Simulation summary

Within rSCAN, ordered Mo₀.₅W₀.₅BO₄ [P4̄, No. 81] (1 + 1 superlattice) (remark: doubtful: it includes the strain energy of another functional's geometry) is found to have a formation enthalpy of -2.11 eV/atom. Within WC, TiRhCu4 [F-43m] is found to have a formation enthalpy of -0.19 eV/atom. Within r2SCAN, Cr₂LuYO₈ [I4̄m2, No. 119] (1 + 1 superlattice) is found to have a formation enthalpy of -2.79 eV/atom. Within PBEsol, ordered YIn₀.₅Ga₀.₅CO [P3m1, No. 156] (2 + 2 superlattice) is found to have a formation enthalpy of -1.29 eV/atom. Within r2SCAN+D3(BJ)-ATM, SnCeO₄ [P4/nmm, No. 129] (2 + 2 superlattice) is found to have a formation enthalpy of -2.61 eV/atom. Within HSE06, LuLaCa₄Ge₂N₂ [P4/mmm, No. 123] (1 + 1 superlattice) (remark: doubtful: it includes the strain energy of another functional's geometry) is found to have a formation enthalpy of -0.98 eV/atom. IrGeP [Pmn2₁, No. 31] was studied in PET-OMAD-S (machine-learned potential), where its formation enthalpy equals -0.54 eV/atom. InBiTe2 [R-3m] was studied in PBEsol, where its formation enthalpy equals -0.24 eV/atom. Within PBEsol, ordered RhAl₀.₅In₀.₅ [P3̄m1, No. 164] (3 + 3 superlattice) is found to have a formation enthalpy of -0.71 eV/atom. BiZnBaH [P3m1, No. 156] was studied in PET-OMAD-S+D3(BJ) (machine-learned potential), where its formation enthalpy equals -0.61 eV/atom. trigonal BaSi₂ [P3̄m1, No. 164] was studied in RPA@r2SCAN, where its formation enthalpy equals -0.39 eV/atom. Experimentally, BaSi2 (Pnma) has a formation enthalpy of -36.6 kcal/mol (298 K). GaZr₂C [R3m, No. 160] was studied in r2SCAN, where its formation enthalpy equals -0.83 eV/atom. Ru₃Co₃Mo₄Nb₂ [Pmm2, No. 25] (1 + 1 superlattice) was studied in LDA (remark: doubtful: it includes the strain energy of another functional's geometry), where its formation enthalpy equals 0.11 eV/atom. Within HSE06, NiCoIr₂Sc₄ [R3̄m, No. 166] (2 + 2 superlattice) is found to have a formation enthalpy of -0.81 eV/atom. CoOs₃Sc₂ [R3̄m, No. 166] was studied in BEEF-vdW (remark: doubtful: it includes the strain energy of another functional's geometry), where its formation enthalpy equals -0.35 eV/atom. Gd₂SbO₂ [I4/mmm, No. 139] was studied in r2SCAN, where its formation enthalpy equals -2.89 eV/atom.